DFT results

crystal & space group & theory & remark & result \\
\hline
LuMn$_4$Al$_8$ & I4/mmm & r2SCAN meta-GGA & - & enthalpy of formation -0.36 eV per atom \\
Ra$_2$MgTeO$_6$ & R$\bar{3}$m & G0W0 with spin-orbit coupling & - & calculated E$_g$ 5.31 eV \\
Ba$_3$Er$_2$O$_6$ & Cmce & r2SCAN meta-GGA & - & average volume per atom 18.3 Å3/atom \\
KCaBi & P4/nmm & HSE06 hybrid DFT & - & calculated smallest direct band-gap energy E$_g$,dir 1.65 eV \\
Hf$_2$SnS$_6$ & P$\bar{3}$m1 & DFT (PBE) & - & total magnetic moment per atom 0.00 Bohr magnetons per atom \\
CsRbS & P-62m & r²SCAN+rVV10 & - & total magnetic moment per atom 0.00 Bohr magnetons per atom \\
BaZn(BF$_4$)F$_3$ & P2$_1$ & r²SCAN+rVV10 & - & average volume per atom 12.6 Å3/atom \\
CsAg$_2$BS$_3$ & Pmmn & evGW0 & - & calculated E$_g$ 2.40 eV \\
Ca5Mn3Tc8O24 & R3 & r2SCAN meta-GGA & - & decomposition energy (negative if stable) 48 meV/atom \\
ThMnBiN & P4/nmm & r²SCAN+rVV10 & - & total magnetic moment per atom 0.00 Bohr magnetons per atom \\
CePt$_3$Be$_6$ & P6$_3$/m & DFT (PBE) & - & enthalpy of formation -0.64 eV per atom \\
Ba$_2$MnO$_2$(BO$_3$) & Ima2 & r²SCAN+U+rVV10 & the magnetic order is undecided & maximum local magnetic moment 3.55 Bohr magnetons; saturation magnetic polarisation J$_s$ 0.39 T; magnitude of the spin polarization at the Fermi level 90 %; energetic preference for ferromagnetism over the lowest-lying alternative ordering 2 meV per magnetic atom \\
Li$_6$Zn$_5$O$_8$ & F222 & r2SCAN meta-GGA & - & average volume per atom 10.2 Å3/atom \\
Ba$_3$Gd$_2$Sc$_2$O$_9$ & R32 & DFT (PBE) & - & average volume per atom 16.1 Å3/atom \\
InGaI$_2$ & Pmma & HSE06 hybrid DFT & - & calculated E$_g$ 1.65 eV \\
CsNa$_2$AuO$_2$ & Pnnm & r2SCAN meta-GGA & - & enthalpy of formation -1.18 eV per atom \\